Crystal	Space group	System	Functional	Remark	Result
Ti2NbN3	Immm	+1% biaxial strain in the (100) plane	GGA-PBE	-	density of states within about 0.2 eV of the Fermi level 0.439 states/eV per atom; energy relative to the unstrained cell 3.400 meV/atom; mean in-plane stress, positive in tension 5.547 GPa
Pb<sub>2</sub>ZrSnO<sub>6</sub>	P4/mmm	-	SevenNet-l3i5 (machine-learned potential)	-	formation energy -1.9 eV per atom
ZrO2	P42/nmc	+1.2% biaxial strain in the (001) plane	rigid-ion Morse (force field)	doubtful	energy relative to the unstrained cell 7.242 meV/atom; mean in-plane stress, positive in tension 8.581 GPa
AgZnF<sub>3</sub>	Pnma	-	GGA-PBEsol	-	formation energy -1.7 eV per atom
WMoSeTe3	P3m1	-1% biaxial strain in the (0001) plane	HSE06@PBE	doubtful: the step to a band edge, which was taken from another method's bands, may not hold here	calculated smallest direct gap 1.379 eV
HfTaN<sub>2</sub>	P-6m2	-	DFT-LDA	doubtful	mean Fermi velocity 4.832 10⁵ m/s
BAlNP	R3m	under biaxial strain of +2% in the (0001) plane, other dimensions fixed	GGA-PBEsol	-	energy relative to the unstrained cell 12.15 meV/atom; mean in-plane stress, positive in tension 8.287 GPa
GeZrO<sub>3</sub>	Amm2	-	GGA-PBE	-	formation energy -2.4 eV per atom
Hf<sub>2</sub>ZrS<sub>6</sub>	C2/m	-	PBE+D3(BJ)	-	calculated smallest direct gap 0.989 eV
Ti2N2O	Cmc21	-	MACE-MPA-0 (machine-learned potential)	-	volume 17 Å³ per atom
rock salt YN	Fm-3m	-	PET-OMAD-S (machine-learned potential)	-	bulk modulus 157 GPa
MnFeNi<sub>6</sub>	P4/mmm	-	SevenNet-l3i5 (machine-learned potential)	-	volume 11 Å³ per atom
Heusler TiRu<sub>2</sub>Al	Fm-3m	-	SevenNet-l3i5 (machine-learned potential)	-	volume 14 Å³ per atom
LaYTa<sub>2</sub>O<sub>8</sub>	P2	applied [010]–[100] shear of +1.5%	HSE06@PBE	-	calculated smallest direct gap 6.086 eV
BaHF	F-43m	-	TPSS	doubtful	electron effective mass 1.55 electron masses
HfZrO<sub>4</sub>	P-4m2	+1.5% equibiaxial strain in (001)	HSE06@PBE	-	calculated band gap 6.0 eV